4H-SiC (space group P6<sub>3</sub>mc), Al<sub>Si</sub>–F<sub>i</sub> center, at a hexagonal (h) Si lattice site, total spin moment 0 μB in the 0 charge state and 1 μB in the -1 charge state, a metastable rather than ground state in the 0 charge state / DD-r2SCAN (remark: a lower electronic state was found; one charge is never the lowest (negative U); one vibration describes it poorly; such values missed their lab check) / Huang Rhys factor (charge 0, from the geometry of charge -1): 52 / effective phonon energy (charge 0, along the 0/-1 configuration coordinate): 34 meV / effective phonon energy (charge -1, along the 0/-1 configuration coordinate): 43 meV
hydroxylated (0001) surface of hexagonal La<sub>2</sub>O<sub>3</sub> with 10.0 OH groups per nm², O atom (in C8H20N2OTa; bonded to H and Ta; accepting an H bond from O) of the adsorbed product of the step O-Ta(NtBu)(NEt2)2* + H2O → O-Ta(NtBu)(NEt2)(OH)* + HNEt2 (earlier: Ta(NtBu)(NEt2)3 binds at O-H and loses NEt2 as HNEt2), 0.83 nm⁻² coverage / HSE06 ΔSCF on r2SCAN+rVV10 geometries (remark: its lab check passed, but had no case like this; one of several forms of this termination; the surface is metastable, as it has a lower form; the product may have lower forms; a little less sure, as it converged slowly) / core-level O 1s binding energy (from the vacuum level of the adsorbate-free surface, calibrated to one measured line): 535.34 eV
α-quartz SiO<sub>2</sub>(0001) slab at a geminal hydroxyl coverage of 9.7 OH/nm², etch step (*O)2SiF2 + ClF3(g) → (*O)SiF3 + *OClF2 (ClF3 breaking the Si-O back bond), in-plane cell area of 1.44 nm² / HSE06-D3(BJ)//r2SCAN+rVV10 with a CCSD(T) cluster correction (remark: r2SCAN+rVV10 missed its lab check on barriers; a lower path may exist) / activation barrier (from the adsorbed state): 1.57 eV / transition-state energy (relative to the separated reactants): 1.09 eV / reverse barrier: 0.49 eV / overall barrier (largest rise from any state to a later one): 1.57 eV
amorphous 5:1:6 indium-gallium-zinc oxide, Zn atom (bonded to 4 O; 2.21 Å from the defect) at an O vacancy holding two H (charge 0; as two H on metals; the missing O was bonded to 4 Zn; nearest metals Zn at 1.9 Å, Zn at 1.9 Å, Zn at 1.9 Å, Zn at 2.2 Å and Ga at 3.5 Å) / HSE06 on r2SCAN geometries (remark: such values missed their lab check; a learned potential made the glass) / quadrupole coupling C_Q of ⁶⁷Zn: 35.5 MHz
Ni(Me-amd)2 + N<sub>2</sub>H<sub>4</sub> thermal ALD process for Ni on Ni(111), doses: 10 Pa for 2 s then 100 Pa for 10 s, with 5 s purges, Me-amd: N,N'-dimethylacetamidinate / a mean-field microkinetic model on optB88-vdW//rev-vdW-DF2 (worse than guessing on published processes) (remark: this model missed its lab check; the model has no sink for the precursor's carbon, so any that stays limits growth; saturation is unsure, as dense layers rebuild the surface; self-limited growth, with solid C favoured) / net Ni growth per cycle (300 °C): 0.76 atoms/nm²
CdTe, Zr<sub>Cd</sub>, charge +2, atom: Te with 1 Zr at 2.78 Å and 3 Cd at 2.98 Å, 2.8 Å from the defect / r2SCAN ΔSCF (remark: such values missed their lab check, which had only other elements) / core-level Te 3d binding-energy shift (relative to the perfect crystal): 0.78 eV / initial-state part of the Te 3d shift (relative to the perfect crystal): 0.76 eV / final-state (screening) part of the Te 3d shift (relative to the perfect crystal): 0.02 eV
bixbyite In2O3 (space group Ia-3), Zn on In's site, on the In site with 6 O neighbours at a mean 2.19 Å, net spin 2 μB at charge +1 and 1 μB at charge 0 / DD-r2SCAN (remark: the same atoms are lower as another defect; from an extrapolated curve; such barriers missed their lab check, and real ones can be far lower) / classical capture barrier from the configuration-coordinate curves (electron capture at charge +1): 0.29 eV
monoclinic HfO<sub>2</sub> (space group P2<sub>1</sub>/c), Lu<sub>Hf</sub>–Ti<sub>Hf</sub> center, charge +1, spin 1, about C1 symmetry, nucleus: O with 1 Ti at 1.82 Å, 1 Hf at 2.20 Å and 1 Lu at 2.26 Å, 2.59 Å from the atom with the most spin / DD-PBE0 on HSE06 geometries / isotropic ¹⁷O hyperfine coupling a: -6.50 MHz / axial ¹⁷O hyperfine coupling b (A∥ = a + 2b): -7.40 MHz / quadrupole coupling eQVzz/h of ¹⁷O: -1.90 MHz / net spin on the atom (in its Voronoi cell): 0.090 electrons
subsurface interstitial C under the Al-terminated Al3Ta(110) surface, 1.4 C atoms/nm², most stable site up to 2.15 Å deep / RPBE on rescaled rev-vdW-DF2 geometries (remark: the same calculation in rev-vdW-DF2 missed its lab check on pure metals) / absorption energy (C taken from gaseous CH4 minus 2 H2, negative if exothermic): 2.37 eV / energy relative to C on the surface: -0.64 eV
0.25 ML O(fcc)/Ir(111)-(2×2), C atom (bonded to 3 H and C) of intact adsorbed (1,5-cyclooctadiene)(ethylcyclopentadienyl)iridium, 0.98 nm⁻² coverage / r2SCAN ΔSCF on r2SCAN+rVV10 geometries (remark: its lab check passed, but had no case like this; the hole is probably overscreened in this small cell) / core-level C 1s binding energy (from the Fermi level, calibrated to one measured line): 284.94 eV
Si-doped polar orthorhombic Hf<sub>0.75</sub>Zr<sub>0.25</sub>O<sub>2</sub> (Pca2₁) with Si on 6.25% of cation sites, fully relaxed, single Hf<sub>23</sub>Zr<sub>7</sub>Si<sub>2</sub>O<sub>64</sub> SQS / r2SCAN+rVV10 (remark: not checked against measurements) / mean optical permittivity: 4.71
one additional La atom in a densified amorphous SiO<sub>2</sub> network, q = +1, E<sub>F</sub> = E<sub>g</sub>/2 above the VBM, average of the lowest-energy sites of all cells / PBEsol on r2SCAN geometries (remark: not checked against measurements; the glass is a bond-switching model) / solution energy (against bulk La): -1.62 eV / solution energy (against a free La atom): -6.36 eV
bare amorphous Al2O3, surface O atom (bonded to 2 Al; 2.8 Å below the adsorbate-free surface's top heavy atom) beside intact adsorbed RuCp2, coverage 0.90 per nm² / r2SCAN ΔSCF on r2SCAN+rVV10 geometries (remark: its lab check passed, but had no case like this; one small patch, and a learned potential made the glass; a bond of the surface opens) / core-level O 1s binding energy (from the vacuum level of the adsorbate-free surface, calibrated to one measured line): 536.11 eV / core-level O 1s binding-energy shift (relative to the substrate's own line): -0.76 eV / initial-state part of the O 1s shift (relative to the substrate's own line): -0.50 eV / final-state (screening) part of the O 1s shift (relative to the substrate's own line): -0.26 eV
LiNbO3-type TaLiO<sub>3</sub>, Er<sub>Li</sub> / DD-RSH-CAM (remark: this charge state isn't settled) / distance from the Er atom to its nearest neighbour, O (charge +2): 2.16 Å / displacement of the Er atom from the lattice site (charge +2): 0.27 Å / distance from the Er atom to its nearest neighbour, O (charge +1): 2.16 Å / displacement of the Er atom from the lattice site (charge +1): 0.33 Å
otherwise bare GaAs(110), reaction H* + H* → H2(g) (recombinative desorption) at two bonded surface atoms (Ga-H and N-H), surface supercell of 1.35 nm² / r2SCAN+rVV10 / zero-point correction to the activation barrier: -0.15 eV / zero-point correction to the reaction energy (to the separated products): -0.23 eV
gaseous AsH2(NHtBu), name: (tert-butylamino)arsine / G0W0@ωB97X-D3(BJ)//ωB97X-D3(BJ) (remark: not checked against measurements) / binding energy of occupied level 14 (counted from the highest, with levels of like energy grouped): 22.4 eV / binding energy of occupied level 15 (counted from the highest, with levels of like energy grouped): 24.4 eV / binding energy of occupied level 16 (counted from the highest, with levels of like energy grouped): 27.5 eV
substitutional fluorine impurity (F_O) in amorphous In-Ga-Zn-O of composition In:Ga:Zn = 2:1:3, O site originally coordinated by two Zn at 1.85 and 2.10 Å and one In at 2.15 Å / HISS (remark: a learned potential made the glass; not checked against measurements; one site in one model) / Fermi level, counted upwards from the conduction band minimum, at which the ion takes two electrons and parts into a neutral O vacancy and a distant ion (charge +1): 0.52 eV
amorphous indium gallium oxide with an atomic In:Ga ratio of 1:5, O atom (neighbours Ga at 1.88 Å (which has 4 O), Ga at 1.93 Å (5 O), Ga at 1.95 Å (5 O); 2.73 Å from the defect) at an O vacancy holding two H (charge 0; as two H on metals; the missing O was bonded to 1 In and 2 Ga; nearest metals Ga at 1.6 Å, Ga at 2.1 Å, In at 2.4 Å, Ga at 3.2 Å and Ga at 3.6 Å) / LAK ΔSCF on r2SCAN geometries (remark: not checked against measurements; a learned potential made the glass) / core-level O 1s binding-energy shift (relative to its element's mean in the defect-free film): -0.71 eV
Si, Zn<sub>Si</sub>–Co<sub>i</sub> center, total magnetization (μB): 1 for q = 0, 2 for q = -1 / HISS (remark: the spin is unsure; such values missed their lab check) / vertical emission energy if radiative (electron capture at charge 0): 0.72 eV / vertical photoionization energy (electron release from charge -1): 1.05 eV / vertical emission energy if radiative (hole capture at charge -1): 0.38 eV / vertical photoionization energy (hole release from charge 0): 0.70 eV
free-standing GeO<sub>2</sub>(100) (α-PbO<sub>2</sub>-type parent phase, Pbcn, No. 60, thickness of 6 cation layers), top and bottom surfaces each with 3 H<sub>2</sub>O added per 25 Å², Miller indices of the 4.3 × 5.3 × 4.8 Å cell / r2SCAN+rVV10 (remark: not checked against measurements; some molecules are loosely bound and turn easily; sensitive to the arrangement of H; the k-mesh can miss a band edge) / ionisation energy (face with the higher vacuum level): 7.46 eV / ionisation energy (face with the lower vacuum level): 7.37 eV / electron affinity (face with the higher vacuum level): 4.07 eV / electron affinity (face with the lower vacuum level): 3.99 eV / theoretical band gap (counting any surface states): 3.39 eV
reaction Al(CH3)2Cl* → Al(CH3)Cl* + CH3* on Al/Ni-terminated NiAl(110) precovered with 3.0 Me-amd per nm², 1.64 nm² cell, Me-amd: N,N'-dimethylacetamidinate / harmonic transition-state theory on r2SCAN+rVV10//rev-vdW-DF2 (remark: the same calculation in rev-vdW-DF2 missed its lab check on clean surfaces' barriers; any barrier to entering the layer is left out; may be too fast, as any rise to the separated fragments isn't counted) / log10 of the reaction probability per collision from the gas (300 °C, if the layer doesn't block it): -5.5
amorphous 3:1:2 indium-gallium-zinc oxide, O atom (bonded to 1 In, 1 Ga and 2 Zn; 2.65 Å from the defect) at an O vacancy (charge +2; the missing O was bonded to 3 In; nearest metals In at 2.5 Å, In at 2.6 Å, In at 3.0 Å, Zn at 3.2 Å and Zn at 3.4 Å) / LAK on r2SCAN geometries (remark: such values missed their lab check; a learned potential made the glass; the sign means little, as η is near 1) / quadrupole coupling C_Q of ¹⁷O: -3.69 MHz
Ga substituting for Hf near the a-HfO<sub>2</sub>/a-In<sub>3</sub>GaZn<sub>2</sub>O<sub>8</sub> interface, d = 5.8 Å from interface 2 into a-HfO<sub>2</sub>, local coordination 6 × O / HISS (remark: one site in one model; shallow levels aren't counted) / stable charge with the Fermi level at the VBM of amorphous In3GaZn2O8: 1 e / stable charge with the Fermi level at the CBM of amorphous In3GaZn2O8: -1 e
lone Hf adatom at a square-microfaceted A step on Al(111) / r2SCAN+rVV10 (remark: the adatom is metastable, as it's lower once it enters or rearranges the surface) / energy at the step's foot relative to the terrace: -1.334 eV